Computed values

## HfZr₃O₈ in I4̄2m, +2% uniaxial strain along [110], other dimensions held
PET-MAD-S 1.6 (machine-learned potential) results
energy relative to the unstrained cell: 5.355 meV/atom
uniaxial stress, positive in tension: 7.300 GPa

## GeSi₂N₄ in R3m, +1.2% uniaxial strain along [1-100]
CHGNet 0.3.0 (machine-learned potential) results
energy relative to the unstrained cell: 1.395 meV/atom
uniaxial stress, positive in tension: 4.018 GPa